RPBE on rescaled r2SCAN geometries run on molybdenum disilicide (space group I4/mmm), free-standing 0.78 nm thick (001) film, 6 atomic planes, both sides ending in Si 1.29 Å above the adjacent Mo plane as cut, ordered F overlayer adsorbed on the upper side at 9.7 atoms nm⁻², current in the [110] direction at 300 K (remark: not checked against measurements) finished: width-normalised Sharvin conductance GSh/W = 5.59 G₀/nm, area-specific ballistic conductance G_bal/A = 0.549 ×10¹⁵ S/m², Sharvin conductance per unit area relative to the bulk value = 4.74, fraction of bulk conductivity at the same constant scattering time = 3.35